DFT results

orthorhombic Co2 Ni1 Pt6(010) [Fmmm, No. 69], 22.5 Å film by r²SCAN+rVV10 -> density of states within about 0.2 eV of the Fermi level 0.780 states/eV per atom, spin polarisation near the Fermi level -51.74 %, largest spin moment on one atom 2.267 μB
tetragonal N5 Ti2 V2 Zr1 [I4/mmm, No. 139] by TM -> density of states within about 0.2 eV of the Fermi level 0.566 states/eV per atom
PtTe2 [C2/m] by DFT-LDA -> density of states within about 0.2 eV of the Fermi level 0.329 states/eV per atom, mean Fermi velocity 4.966 10⁵ m/s
monoclinic Pd8 Sb2 Sn1(110) [C2/m, No. 12], 7.8 Å film by BEEF-vdW -> density of states within about 0.2 eV of the Fermi level 0.555 states/eV per atom
MgScRhZn [F-43m], (110) surface, 6.8 Å film by hybrid DFT (HSE06) -> density of states within about 0.2 eV of the Fermi level 0.595 states/eV per atom
Ti2WRh, (110) film, about 9 Å thick, with Zr for the outermost Ti by DFT (PBEsol) -> density of states within about 0.2 eV of the Fermi level 1.066 states/eV per atom
tetragonal Al1 Co1 Mn2 [P4mm, No. 99] by BEEF-vdW -> density of states within about 0.2 eV of the Fermi level 0.813 states/eV per atom, mean Fermi velocity 2.143 10⁵ m/s, spin polarisation near the Fermi level 28.19 %, largest spin moment on one atom 2.950 μB
PtNiS4 [P2/m] by rMS-RPBEl -> density of states within about 0.2 eV of the Fermi level 0.251 states/eV per atom